According to r²SCAN, a neutral vacant Ca site in Na3Ca3AlP4 (P6_3mc) (supercell of 44 atoms) has a mean outward shift of the defect site's first shell of neighbours of 0.148 Å and a largest shift of a host atom of 0.335 Å. According to r²SCAN, a neutral vacant La site (site 1 of 2) in La6CO5 (C2/m) (supercell of 36 atoms) has a mean outward shift of the defect site's first shell of neighbours of 0.213 Å and a largest shift of a host atom of 0.279 Å.